Simulation summary

The (10-10) surface of BaSrMn2O6 (P63/mmc) (ending in half a plane of Ba2O2 over 2 O) was studied in r2SCAN+U, where its sphere-integrated magnetisation of the outermost manganese atoms equals 2.45 μ_B.

F substituting for O (FO) in scheelite-type LaAsO4 (in the growth that favours it most) was studied in r2SCAN with HSE06 band edges, where its energy of defect formation with the Fermi level at the gap centre equals 1.23 eV.

V_Ti-mediated Mo_Ti diffusion in titanium nitride (TiN) was studied in DFT-r2SCAN (remark: The test that the top is a first-order saddle didn't settle), where its migration barrier for 3D percolation equals 4.23 eV and its maximum E_saddle among steps that move the dopant equals 4.23 eV.

P on the Ga site (PGa) in CuAu-ordered In0.5Ga0.5P was studied in r2SCAN with HSE06 band edges, where its emission FWHM at 300 K for electron capture in charge state +2 equals 0.31 eV.

Within DFT-r2SCAN, a (10-10)-oriented hexagonal perovskite Ir2MgBa3O9 surface (outermost layer a half layer of Ba2Mg2, subsurface O) is found to have a change in distance of the outermost Ba atoms from the slab midplane on relaxation of -0.16 Å and a change in distance of the outermost Mg atoms from the slab midplane on relaxation of -0.40 Å.

Within r2SCAN+rVV10, the (0001) surface of CaAl2Si2-type BaCd2As2 (P-3m1) (ending in Cd over As, from the bulk band edges) is found to have an ionization potential (IP) of 4.4 eV.

Mg substituting for Zr adjacent to N substituting for O (MgZr–NO) in monoclinic ZrO2 (P21/c) was studied in DFT-r2SCAN, where its (3+/2+) charge transition level above the VBM equals 0.74 eV, its (2+/+) charge transition level above the VBM equals 1.27 eV, its (+/0) charge transition level above the VBM equals 1.56 eV and its (0/3−) charge transition level above the VBM equals 1.76 eV.

The (130) surface plane of barium copper scandium telluride (BaCuScTe3) (Cmcm) (outermost layer Cu, subsurface Ba) was studied in r2SCAN+rVV10, where its change in distance of the outermost Cu atoms from the slab midplane on relaxation equals -0.59 Å.

Interstitial H (H_i) in Sr2Ge3O8 (C2/m) was studied in DFT-HSE06, where its (+/−) charge transition level above the VBM equals 3.87 eV and its (+/−) charge transition level below the CBM equals 0.80 eV.

Within r2SCAN with HSE06 band edges, Si substituting for Sn (SiSn) in rutile SnO2 (P42/mnm) is found to have a number of unpaired spins in charge state +1 of 1 and a number of unpaired spins in charge state 0 of 0.00.

The (010) surface of BaNbF7 (P21/m) (ending in F over F and BaNbF3) was studied in DFT-r2SCAN, where its change in distance of the outermost F atoms from the slab midplane on relaxation equals 0.07 Å.

Within DFT-r2SCAN, the random-alloy phase of Gd0.625Bi0.375VO4 (I41/amd) is found to have a mean abs. μ_spin in Gd spheres of 6.88 μ_B.

C on P's site in alpha-ZnP2 (P43212) (site 8b at 0.01 0.02 0.37) was studied in r2SCAN with HSE06 band edges, where its number of unpaired spins in charge state 0 equals 1 and its number of unpaired spins in charge state -1 equals 0.00.

Within DFT-r2SCAN, a neutral N monovacancy (VN) in Al8C3N4 (R-3m) (site 6c at 0 0 0.1, N-rich) is found to have an unrelaxed defect formation energy of 4.95 eV.

Within r2SCAN with HSE06 band edges, Mg substituting for Y (MgY) in cubic Y3KF10 is found to have an emission FWHM at 300 K for electron capture in charge state 0 of 1.04 eV.

a (100)-oriented B1 AlN surface (outermost layer AlN, subsurface AlN, from the bulk band edges) was studied in DFT-HSE06, where its ionization potential (IP) equals 5.2 eV. In experiments on AlN (P63mc), the ionisation energy is 9.5 eV (air-exposed epitaxial film, unchanged after sputter and anneal, synchrotron ARUPS).